Calculated properties

Calculations on an atomically thin sheet of SnS₂ with r2SCAN meta-GGA yield an E_vac − E_VBM of 7.12 eV.
With DFT (PBEsol), we obtain for a neutral N-site vacancy (next to 2 Ti and 4 Zr) in VTi₂Zr₂N₅ [#107] (50-atom simulation cell) a density of states N(E) averaged over approximately EF ± 0.4 eV of 0.458 states/eV per atom.
Calculations on S substituting for Sb (6-fold site) in InSb-IV [#63] (1/12 substitution) with DFT (PBEsol) yield a ΔE_sub of -0.75 eV.
With r2SCAN meta-GGA, we obtain for the neutral O self-interstitial in PbPoMnO₆ [#149] (27-atom simulation cell) a net spin magnetization integrated over the cell of 11 μ_B and a largest local magnetic moment (spin contribution) of 2.726 μ_B.
Calculations on the (110) facet of SnTa₂O₆ [#12] (film 3.5 angstroms in thickness) with HSE06 hybrid DFT (remark: doubtful: the cell's symmetry or starting geometry may have kept it from a lower structure) yield an E_vac − E_VBM of 7.15 eV.
Calculations on ordered AlP₀.₂Sb₀.₆As₀.₂ [#8] with DFT (PBEsol) yield an average distance d_avg from As to the 4 nearest atoms of 2.486 Å and an average distance d_avg from Sb to the 4 nearest atoms of 2.649 Å.
With vdW-DF2, we obtain for a neutral N interstitial in In4NAs3 [P-4m2] (32-atom cell) (remark: doubtful: the moment doesn't fit the electron count, so bands are partly filled on this k-mesh) a net spin magnetization integrated over the cell of 0.858 μ_B and a largest local magnetic moment (spin contribution) of 0.282 μ_B.
Calculations on CsNiC2N2Br [I4/mmm] with r2SCAN+rVV10 yield a largest local magnetic moment (spin contribution) of 1.614 μ_B.
Calculations on Bi₂SnGa₂ [#139] with MACE-MPA-0 (machine-learned potential) (remark: without LO-TO splitting) yield a maximum zone-center phonon frequency (no LO-TO splitting) of 134 cm⁻¹.
Calculations on a (100)-cut slab of In₂Sr₂O₅ (approximately 14 Å thick, indexed in the ordered unit cell, with Pb on the outermost Sr sites) with TASK yield a conduction band minimum below the vacuum level of 1.67 eV.
Calculations on the (001) surface of Au8ZnAl2 [P-1] (19.8 Å film) with SOGGA (remark: doubtful: the cells may differ in a second way, such as a distortion that only some of them made, so their differences needn't come from the stated change) yield a work function φ of 4.90 eV.
Calculations on Ru₂Y₂Tb₃O₁₂ [#12] with SevenNet-l3i5 (machine-learned potential) yield a V/N of 13.4 Å³/atom.